## InGeTe$_3$ in No. 11
r²SCAN+rVV10 results
mean interband ε2 from 800 to 2500 nm: 15

## In$_5$Cu$_2$Zr$_4$ in No. 10
r2SCAN results
mean interband ε2 from 800 to 2500 nm: 29

## YMgAlGe2 in P3m1
r2SCAN results
mean interband ε2 from 800 to 2500 nm: 9.6

## Sn$_3$RhNi$_2$La$_3$ in No. 189
r2SCAN results
mean interband ε2 from 800 to 2500 nm: 22

## Ga$_3$Ru$_4$V in No. 139
r2SCAN results
mean interband ε2 from 800 to 2500 nm: 20

## CuPdIrLa$_2$ in No. 129
r2SCAN results
mean interband ε2 from 800 to 2500 nm: 31

## Pd$_4$Ca$_3$Sb$_4$ in No. 71
r2SCAN results
mean interband ε2 from 800 to 2500 nm: 16

## CoMnScP$_2$ in No. 119
r2SCAN results
mean interband ε2 from 800 to 2500 nm: 29

## AlPt$_3$La$_2$Ge$_4$ in No. 115
r2SCAN results
mean interband ε2 from 800 to 2500 nm: 25

## Fe$_6$VSi in No. 123
r2SCAN results
mean interband ε2 from 800 to 2500 nm: 44

## Sn$_4$GaCu$_3$Sr$_2$ in No. 115
r2SCAN results
mean interband ε2 from 800 to 2500 nm: 20

## Pd8GaSb2 in Immm
r2SCAN results
mean interband ε2 from 800 to 2500 nm: 41